Simulation summary

| Crystal | System | Method | Remark | Result |
|---|---|---|---|---|
| CCHCHCCHCC* → CHCHC* + CCHCC* on Ru(10-15) | - | harmonic transition-state theory on rev-vdW-DF2 | this method missed its lab check on barriers | lg(k_fwd/s⁻¹) at 200 °C 0.6; lg(k_fwd/s⁻¹) at 300 °C 2.8; lg(k_fwd/s⁻¹) at 400 °C 4.4; log10 of the site-normalized backward rate constant in s⁻¹ at unit coverages, 300 °C 2.8 |
| the reaction SiBr* → Br* + Si* on Mo(321) | - | harmonic transition-state theory on rev-vdW-DF2 | this method missed its lab check on barriers; the saddle is mainly another motion than the bond's breaking | lg(k_fwd/s⁻¹) at 200 °C 10.2; lg(k_fwd/s⁻¹) at 300 °C 10.5; lg(k_fwd/s⁻¹) at 400 °C 10.8; log10 of the site-normalized backward rate constant in s⁻¹ at unit coverages, 300 °C -8.4 |
| the reaction Rh(acac)3* → Rh(CH3C(O)CHC(CH2)O)(acac)2* + H* on Rh(111) precovered with 5.7 CO per nm² | 1.57 nm² cell, acac: acetylacetonate | harmonic transition-state theory on RPBE//rev-vdW-DF2 | may be too fast, as any rise to the separated fragments isn't counted; the reactant is unbound in this method, so this means little | lg(k_fwd/s⁻¹) at 200 °C 9.6; lg(k_fwd/s⁻¹) at 300 °C 10.2; lg(k_fwd/s⁻¹) at 400 °C 10.6 |
| dissociation of adsorbed C2H4 into 2 adsorbed CH2 on Ir(111) | - | harmonic transition-state theory on RPBE//rev-vdW-DF2 | - | lg(k_fwd/s⁻¹) at 200 °C -2.6; lg(k_fwd/s⁻¹) at 300 °C 0.2; lg(k_fwd/s⁻¹) at 400 °C 2.1; log10 of the site-normalized backward rate constant in s⁻¹ at unit coverages, 300 °C 2.8; log10 of the reactive sticking coefficient at 300 °C -11.8 |
| dissociation of adsorbed CH2C into CHC* and H* on Al-terminated Al3Ti(110) | - | harmonic transition-state theory on optB88-vdW//rev-vdW-DF2 | the same calculation in rev-vdW-DF2 missed its lab check on barriers | lg(k_fwd/s⁻¹) at 200 °C 1.6; lg(k_fwd/s⁻¹) at 300 °C 3.6; lg(k_fwd/s⁻¹) at 400 °C 5.0; log10 of the site-normalized backward rate constant in s⁻¹ at unit coverages, 300 °C 7.2 |
| CH2NH(ads) → CHNH(ads) + H(ads) on Ti5Si3(0001) with mixed Si/Ti termination | - | harmonic transition-state theory on rev-vdW-DF2 | this method missed its lab check on barriers; the program warned about an electronic state | lg(k_fwd/s⁻¹) at 200 °C 9.4; lg(k_fwd/s⁻¹) at 300 °C 10.0; lg(k_fwd/s⁻¹) at 400 °C 10.5; log10 of the site-normalized backward rate constant in s⁻¹ at unit coverages, 300 °C -4.0; log10 of the reactive sticking coefficient at 300 °C 0.0 |
| the reaction Cu(dmap)2* → Cu(CH3N(CH3)CH2C(CH3)O)(dmap)* + H* on Cu(111) | dmap: 1-dimethylamino-2-propoxide | harmonic transition-state theory on r2SCAN+rVV10//rev-vdW-DF2 | the same calculation in rev-vdW-DF2 missed its lab check on barriers | lg(k_fwd/s⁻¹) at 200 °C 6.6; lg(k_fwd/s⁻¹) at 300 °C 7.8; lg(k_fwd/s⁻¹) at 400 °C 8.7; log10 of the site-normalized backward rate constant in s⁻¹ at unit coverages, 300 °C 6.1; log10 of the reactive sticking coefficient at 300 °C 0.0 |
| reaction Ti(cyclo[CCHCHCHCHCH])(C6H6)* → Ti(C6H6)* + cyclo[CCHCHCHCHCH]* on Si-terminated C49-TiSi2(021) (axes a < c < b) | - | harmonic transition-state theory on RPBE//rev-vdW-DF2 | - | lg(k_fwd/s⁻¹) at 200 °C 10.3; lg(k_fwd/s⁻¹) at 300 °C 10.9; lg(k_fwd/s⁻¹) at 400 °C 11.3; log10 of the site-normalized backward rate constant in s⁻¹ at unit coverages, 300 °C -0.4 |
| MoO2Cl2(ads) → MoO2Cl(ads) + Cl(ads) on MoSi2(112) (tetragonal, Si termination, O precoverage 7.3 nm⁻²) | 1.24 nm² surface supercell | harmonic transition-state theory on optB88-vdW//rev-vdW-DF2 | the same calculation in rev-vdW-DF2 missed its lab check on clean surfaces' barriers; the surface itself rearranges; an adsorbed state may be short-lived; it may split as it lands; the layer has a lower arrangement that the search missed; may include a further rebuilding of the surface; may be too fast, as any rise to the separated fragments isn't counted | lg(k_fwd/s⁻¹) at 200 °C 11.0; lg(k_fwd/s⁻¹) at 300 °C 11.3; lg(k_fwd/s⁻¹) at 400 °C 11.5 |
| CHNH2(ads) → CNH2(ads) + H(ads) on NiSi(111) with mixed Ni/Si termination | - | harmonic transition-state theory on rev-vdW-DF2 | this method missed its lab check on barriers | lg(k_fwd/s⁻¹) at 200 °C 1.6; lg(k_fwd/s⁻¹) at 300 °C 3.8; lg(k_fwd/s⁻¹) at 400 °C 5.4; log10 of the site-normalized backward rate constant in s⁻¹ at unit coverages, 300 °C 5.6 |
| the reaction CH2C(C)CH2* → CH2C(C)CH* + H* on Al-terminated RuAl(100) precovered with 1.9 tmm per nm² | 1.07 nm² cell, tmm: trimethylenemethane | harmonic transition-state theory on r2SCAN+rVV10//rev-vdW-DF2 | the same calculation in rev-vdW-DF2 missed its lab check on clean surfaces' barriers | lg(k_fwd/s⁻¹) at 200 °C -5.2; lg(k_fwd/s⁻¹) at 300 °C -2.0; lg(k_fwd/s⁻¹) at 400 °C 0.3; log10 of the site-normalized backward rate constant in s⁻¹ at unit coverages, 300 °C 10.7 |
| reaction WHCp2* → WH(Cp)* + (Cp)* on W(110) | - | harmonic transition-state theory on r2SCAN+rVV10//rev-vdW-DF2 | the same calculation in rev-vdW-DF2 missed its lab check on barriers | lg(k_fwd/s⁻¹) at 200 °C 9.9; lg(k_fwd/s⁻¹) at 300 °C 10.4; lg(k_fwd/s⁻¹) at 400 °C 10.7; log10 of the site-normalized backward rate constant in s⁻¹ at unit coverages, 300 °C 6.6 |